Simulation summary

amorphous B46H29C15N10 at 1.851 g/cm³ | r2SCAN+rVV10 (remark: a learned potential made the glass) | harmonic specific heat at 500 K 1.79 J/(g K) | harmonic specific heat at 600 K 2.00 J/(g K)
amorphous Ni61Al25Nb9Ta5 | r²SCAN (remark: a learned potential made the glass; some cells are partly ordered) | harmonic specific heat at 500 K 0.401 J/(g K) | harmonic specific heat at 600 K 0.406 J/(g K)
Si29.3Ca8.8O50.7N11.1 glass | r2SCAN+rVV10 (remark: a learned potential made the glass) | harmonic specific heat at 100 K 0.260 J/(g K) | harmonic specific heat at 150 K 0.409 J/(g K) | harmonic specific heat at 200 K 0.533 J/(g K) | harmonic specific heat at 250 K 0.636 J/(g K) | harmonic specific heat at room temperature 0.721 J/(g K) | harmonic specific heat at 400 K 0.848 J/(g K)
amorphous Sn51Zn29Zr11In9 oxide | r2SCAN+rVV10 (remark: a learned potential made the glass) | harmonic specific heat at 500 K 0.473 J/(g K) | harmonic specific heat at 600 K 0.488 J/(g K)
Si22.3Y16.3B2O33.8N25.5 glass | r2SCAN+rVV10 (remark: a learned potential made the glass) | harmonic specific heat at 100 K 0.200 J/(g K) | harmonic specific heat at 150 K 0.312 J/(g K) | harmonic specific heat at 200 K 0.405 J/(g K) | harmonic specific heat at 250 K 0.481 J/(g K) | harmonic specific heat at room temperature 0.542 J/(g K) | harmonic specific heat at 400 K 0.630 J/(g K)
C:H glass (59 at.% C and 41 at.% H, 1.643 g/cc) | r2SCAN+rVV10 (remark: a learned potential made the glass) | harmonic specific heat at 100 K 0.272 J/(g K) | harmonic specific heat at 150 K 0.457 J/(g K) | harmonic specific heat at 200 K 0.646 J/(g K) | harmonic specific heat at 250 K 0.838 J/(g K) | harmonic specific heat at room temperature 1.03 J/(g K) | harmonic specific heat at 400 K 1.39 J/(g K)
SiCN:H glass (17 at.% Si, 49 at.% C, 10 at.% N and 24 at.% H, 1.893 g/cc) | r2SCAN+rVV10 (remark: a learned potential made the glass) | harmonic specific heat at 500 K 1.28 J/(g K) | harmonic specific heat at 600 K 1.42 J/(g K)
Si16.1B11.6P6.5O65.8 glass | r2SCAN+rVV10 (remark: a learned potential made the glass) | harmonic specific heat at 500 K 1.03 J/(g K) | harmonic specific heat at 600 K 1.10 J/(g K)
Al16.5Y8.6Hf7.1Ti5.3O62.5 glass | r2SCAN+rVV10 (remark: a learned potential made the glass) | harmonic specific heat at 100 K 0.172 J/(g K) | harmonic specific heat at 150 K 0.275 J/(g K) | harmonic specific heat at 200 K 0.360 J/(g K) | harmonic specific heat at 250 K 0.426 J/(g K) | harmonic specific heat at room temperature 0.476 J/(g K) | harmonic specific heat at 400 K 0.542 J/(g K)
indium-selenium glass (17 at.% In and 83 at.% Se) | r2SCAN+rVV10 (remark: a learned potential made the glass) | harmonic specific heat at 100 K 0.217 J/(g K) | harmonic specific heat at 150 K 0.252 J/(g K) | harmonic specific heat at 200 K 0.268 J/(g K) | harmonic specific heat at 250 K 0.277 J/(g K) | harmonic specific heat at room temperature 0.281 J/(g K) | harmonic specific heat at 400 K 0.286 J/(g K)
amorphous Si60N40 at 2.742 g/cm³ | r2SCAN+rVV10 (remark: a learned potential made the glass) | harmonic specific heat at 500 K 0.914 J/(g K) | harmonic specific heat at 600 K 0.965 J/(g K)
amorphous Hf90Al10 oxynitride with 14% N | r2SCAN+rVV10 (remark: a learned potential made the glass) | harmonic specific heat at 100 K 0.116 J/(g K) | harmonic specific heat at 150 K 0.171 J/(g K) | harmonic specific heat at 200 K 0.215 J/(g K) | harmonic specific heat at 250 K 0.249 J/(g K) | harmonic specific heat at room temperature 0.274 J/(g K) | harmonic specific heat at 400 K 0.307 J/(g K)
amorphous Si oxynitride with 32% N | r2SCAN+rVV10 (remark: a learned potential made the glass) | harmonic specific heat at 100 K 0.216 J/(g K) | harmonic specific heat at 150 K 0.368 J/(g K) | harmonic specific heat at 200 K 0.502 J/(g K) | harmonic specific heat at 250 K 0.617 J/(g K) | harmonic specific heat at room temperature 0.715 J/(g K) | harmonic specific heat at 400 K 0.864 J/(g K)
amorphous Co90B10 | r²SCAN (remark: a learned potential made the glass; some cells are partly ordered) | harmonic specific heat at 100 K 0.231 J/(g K) | harmonic specific heat at 150 K 0.319 J/(g K) | harmonic specific heat at 200 K 0.367 J/(g K) | harmonic specific heat at 250 K 0.395 J/(g K) | harmonic specific heat at room temperature 0.412 J/(g K) | harmonic specific heat at 400 K 0.432 J/(g K)
indium-germanium-selenium glass (18 at.% In, 28 at.% Ge and 54 at.% Se) | r2SCAN+rVV10 (remark: a learned potential made the glass) | harmonic specific heat at 100 K 0.216 J/(g K) | harmonic specific heat at 150 K 0.254 J/(g K) | harmonic specific heat at 200 K 0.272 J/(g K) | harmonic specific heat at 250 K 0.280 J/(g K) | harmonic specific heat at room temperature 0.286 J/(g K) | harmonic specific heat at 400 K 0.291 J/(g K)
Si31.1Ba2.2B1.9La1.9O49.1N13.9 glass | r2SCAN+rVV10 (remark: a learned potential made the glass) | harmonic specific heat at 100 K 0.221 J/(g K) | harmonic specific heat at 150 K 0.344 J/(g K) | harmonic specific heat at 200 K 0.450 J/(g K) | harmonic specific heat at 250 K 0.539 J/(g K) | harmonic specific heat at room temperature 0.615 J/(g K) | harmonic specific heat at 400 K 0.729 J/(g K)
Zn23.2Sn12.6Ga6.3O57.9 glass | r2SCAN+rVV10 (remark: a learned potential made the glass) | harmonic specific heat at 100 K 0.199 J/(g K) | harmonic specific heat at 150 K 0.288 J/(g K) | harmonic specific heat at 200 K 0.356 J/(g K) | harmonic specific heat at 250 K 0.406 J/(g K) | harmonic specific heat at room temperature 0.443 J/(g K) | harmonic specific heat at 400 K 0.488 J/(g K)
antimony-tellurium-selenium glass (20 at.% Sb, 43 at.% Te and 37 at.% Se) | r2SCAN+rVV10 (remark: a learned potential made the glass) | harmonic specific heat at 500 K 0.228 J/(g K) | harmonic specific heat at 600 K 0.228 J/(g K)
germanium-arsenic-selenium glass (25 at.% Ge, 31 at.% As and 44 at.% Se) | r2SCAN+rVV10 (remark: a learned potential made the glass) | harmonic specific heat at 500 K 0.321 J/(g K) | harmonic specific heat at 600 K 0.323 J/(g K)
amorphous Hf52La37Al11 oxide | r2SCAN+rVV10 (remark: a learned potential made the glass) | harmonic specific heat at 500 K 0.355 J/(g K) | harmonic specific heat at 600 K 0.365 J/(g K)
SiB0.45N0.217 glass (2.103 g/cc) | r2SCAN+rVV10 (remark: a learned potential made the glass) | harmonic specific heat at 100 K 0.286 J/(g K) | harmonic specific heat at 150 K 0.469 J/(g K) | harmonic specific heat at 200 K 0.614 J/(g K) | harmonic specific heat at 250 K 0.723 J/(g K) | harmonic specific heat at room temperature 0.806 J/(g K) | harmonic specific heat at 400 K 0.918 J/(g K)
Zn28In9Ga5.9Sn2.3O54.9 glass | r2SCAN+rVV10 (remark: a learned potential made the glass) | harmonic specific heat at 100 K 0.208 J/(g K) | harmonic specific heat at 150 K 0.297 J/(g K) | harmonic specific heat at 200 K 0.364 J/(g K) | harmonic specific heat at 250 K 0.413 J/(g K) | harmonic specific heat at room temperature 0.447 J/(g K) | harmonic specific heat at 400 K 0.490 J/(g K)
arsenic-tellurium glass (24 at.% As and 76 at.% Te) | r2SCAN+rVV10 (remark: a learned potential made the glass) | harmonic specific heat at 100 K 0.178 J/(g K) | harmonic specific heat at 150 K 0.197 J/(g K) | harmonic specific heat at 200 K 0.205 J/(g K) | harmonic specific heat at 250 K 0.209 J/(g K) | harmonic specific heat at room temperature 0.211 J/(g K) | harmonic specific heat at 400 K 0.214 J/(g K)
Hf31.1La2.7O66.2 glass | r2SCAN+rVV10 (remark: a learned potential made the glass) | harmonic specific heat at 100 K 0.117 J/(g K) | harmonic specific heat at 150 K 0.172 J/(g K) | harmonic specific heat at 200 K 0.216 J/(g K) | harmonic specific heat at 250 K 0.249 J/(g K) | harmonic specific heat at room temperature 0.273 J/(g K) | harmonic specific heat at 400 K 0.303 J/(g K)
silicon-arsenic-selenium glass (23 at.% Si, 27 at.% As and 50 at.% Se) | r2SCAN+rVV10 (remark: a learned potential made the glass) | harmonic specific heat at 500 K 0.363 J/(g K) | harmonic specific heat at 600 K 0.367 J/(g K)
glassy iron-chromium-silicon-boron (72 at.% Fe, 6 at.% Cr, 6 at.% Si and 16 at.% B) | r²SCAN (remark: a learned potential made the glass) | harmonic specific heat at 100 K 0.236 J/(g K) | harmonic specific heat at 150 K 0.339 J/(g K) | harmonic specific heat at 200 K 0.400 J/(g K) | harmonic specific heat at 250 K 0.438 J/(g K) | harmonic specific heat at room temperature 0.463 J/(g K) | harmonic specific heat at 400 K 0.491 J/(g K)
Al28.6Hf3.8Zr3.8Si1.9O61.9 glass | r2SCAN+rVV10 (remark: a learned potential made the glass) | harmonic specific heat at 500 K 0.740 J/(g K) | harmonic specific heat at 600 K 0.777 J/(g K)
germanium-silicon-arsenic-tellurium glass (36 at.% Ge, 17 at.% Si, 16 at.% As and 31 at.% Te) | r2SCAN+rVV10 (remark: a learned potential made the glass) | harmonic specific heat at 500 K 0.295 J/(g K) | harmonic specific heat at 600 K 0.297 J/(g K)
gallium-germanium-selenium glass (19 at.% Ga, 28 at.% Ge and 53 at.% Se) | r2SCAN+rVV10 (remark: a learned potential made the glass) | harmonic specific heat at 500 K 0.325 J/(g K) | harmonic specific heat at 600 K 0.326 J/(g K)
arsenic-tellurium-selenium glass (14 at.% As, 74 at.% Te and 12 at.% Se) | r2SCAN+rVV10 (remark: a learned potential made the glass) | harmonic specific heat at 100 K 0.179 J/(g K) | harmonic specific heat at 150 K 0.198 J/(g K) | harmonic specific heat at 200 K 0.206 J/(g K) | harmonic specific heat at 250 K 0.210 J/(g K) | harmonic specific heat at room temperature 0.212 J/(g K) | harmonic specific heat at 400 K 0.215 J/(g K)
Hf21.3Si10Ti2O66.7 glass | r2SCAN+rVV10 (remark: a learned potential made the glass) | harmonic specific heat at 100 K 0.135 J/(g K) | harmonic specific heat at 150 K 0.204 J/(g K) | harmonic specific heat at 200 K 0.259 J/(g K) | harmonic specific heat at 250 K 0.301 J/(g K) | harmonic specific heat at room temperature 0.334 J/(g K) | harmonic specific heat at 400 K 0.380 J/(g K)
amorphous Nb48Hf26Y20Zr6 oxide | r2SCAN+rVV10 (remark: a learned potential made the glass) | harmonic specific heat at 100 K 0.167 J/(g K) | harmonic specific heat at 150 K 0.250 J/(g K) | harmonic specific heat at 200 K 0.314 J/(g K) | harmonic specific heat at 250 K 0.362 J/(g K) | harmonic specific heat at room temperature 0.397 J/(g K) | harmonic specific heat at 400 K 0.443 J/(g K)